DFT results

compound, symmetry, case, functional, remark, result
Al3Ti intermetallic, I4/mmm, "randomly distributed substitutional Cl on Al sites, D0₂₂ structure, 6.2 defects per 100 lattice sites, i.e. 8% of the Al sublattice, static lattice, directionally averaged", PBEsol + Kubo-Greenwood, -, residual (zero-temperature) resistivity 164 uOhm cm; specific residual resistivity of the defects ρ_0/c 26 μΩ cm per % of sites
LaSi2 (lanthanum silicide), I41/amd, "vacancies created by randomly removing Si atoms, c = 6.2/100 per lattice site, or 9% relative to Si sites only, static ions, directional average", LDA + Kubo-Greenwood on PBEsol geometries, from only one cell, residual (zero-temperature) resistivity 87.9 uOhm cm; specific residual resistivity of the defects ρ_0/c 14 μΩ cm per % of sites
Rh, Fm-3m, "randomly distributed substitutional Pd on Rh sites, defect-to-lattice-site ratio 5.8:100, frozen ions, orientationally averaged", r²SCAN + Kubo-Greenwood on PBEsol geometries, -, residual (zero-temperature) resistivity 4.0 uOhm cm; specific residual resistivity of the defects ρ_0/c 0.69 μΩ cm per % of sites
W, Im-3m, "randomly distributed substitutional Ru on W sites, defect-to-lattice-site ratio 12.0:100, frozen ions, orientationally averaged", PBEsol + Kubo-Greenwood, -, residual (zero-temperature) resistivity 33.5 uOhm cm; specific residual resistivity of the defects ρ_0/c 2.8 μΩ cm per % of sites
Ni72Al18C10 in the amorphous state, -, "melt-quenched, ferromagnetic initial moments, static lattice, two-current model", LDA + Kubo-Greenwood on PBEsol geometries, the same calculation in PBEsol missed its lab check on glasses; spin mixing could raise it; some light atoms bonded to each other; a learned potential made the glass, ρ(T → 0) 93.5 uOhm cm
W45Si30C25 in the amorphous state, -, "rapidly cooled from the melt, vibrations excluded", PBEsol + Kubo-Greenwood, the same calculation in r2SCAN missed its lab check on glasses; some light atoms bonded to each other; not fully relaxed; a learned potential made the glass, ρ(T → 0) 220 uOhm cm
W60B15N25 in the amorphous state, -, "rapidly cooled from the melt, vibrations excluded", PBEsol + Kubo-Greenwood, the same calculation in r2SCAN missed its lab check on glasses; some light atoms bonded to each other; a learned potential made the glass, ρ(T → 0) 177 uOhm cm
Cu, Fm-3m, "randomly distributed substitutional F on Cu sites, defect-to-lattice-site ratio 2.9:100, frozen ions, orientationally averaged", r²SCAN + Kubo-Greenwood on PBEsol geometries, many defects may have changed form on relaxing, residual (zero-temperature) resistivity 11.5 uOhm cm; specific residual resistivity of the defects ρ_0/c 4.0 μΩ cm per % of sites
Mo, Im-3m, "randomly distributed substitutional W on Mo sites, defect-to-lattice-site ratio 25.0:100, frozen ions, orientationally averaged", LDA + Kubo-Greenwood on PBEsol geometries, "the extrapolation to zero broadening is over 20% unsure; spin-orbit coupling, which is left out, would probably raise it", residual (zero-temperature) resistivity 0.99 uOhm cm; specific residual resistivity of the defects ρ_0/c 0.040 μΩ cm per % of sites
Ir, Fm-3m, "randomly distributed substitutional Ru on Ir sites, defect-to-lattice-site ratio 12.0:100, frozen ions, orientationally averaged", r²SCAN + Kubo-Greenwood on PBEsol geometries, "spin-orbit coupling, which is left out, would probably raise it", residual (zero-temperature) resistivity 1.8 uOhm cm; specific residual resistivity of the defects ρ_0/c 0.15 μΩ cm per % of sites
CuAl2 intermetallic, I4/mcm, "randomly distributed substitutional Rh on Cu sites, c = 11.9/100 per lattice site, or 36% relative to Cu sites only, static ions, directional average", r²SCAN + Kubo-Greenwood on PBEsol geometries, -, residual (zero-temperature) resistivity 23.6 uOhm cm; specific residual resistivity of the defects ρ_0/c 2.0 μΩ cm per % of sites
Ta, Im-3m, "randomly located fluorine interstitial defects (F_i), defect-to-lattice-site ratio 12.0:100, frozen ions, orientationally averaged", r²SCAN + Kubo-Greenwood on PBEsol geometries, not checked against measurements; not fully relaxed, residual (zero-temperature) resistivity 77.2 uOhm cm; specific residual resistivity of the defects ρ_0/c 6.4 μΩ cm per % of sites
IrAl intermetallic, Pm-3m, "randomly located nitrogen interstitial defects (N_i), concentration of 11.8 per 100 lattice sites, initially placed at the site identified by a DFT search, no lattice vibrations, isotropic average", PBEsol + Kubo-Greenwood, "not checked against measurements; spin-orbit coupling, which is left out, would probably raise it; the interstitials may not be on their most stable site; another site could change it twofold or more; many interstitials left their starting site; not fully relaxed", residual (zero-temperature) resistivity 186 uOhm cm; specific residual resistivity of the defects ρ_0/c 16 μΩ cm per % of sites
NiAl intermetallic, Pm-3m, "randomly distributed substitutional Mg on Al sites, c = 25.0/100 per lattice site, or 50% relative to Al sites only, static ions, directional average", LDA + Kubo-Greenwood on PBEsol geometries, -, residual (zero-temperature) resistivity 9.3 uOhm cm; specific residual resistivity of the defects ρ_0/c 0.37 μΩ cm per % of sites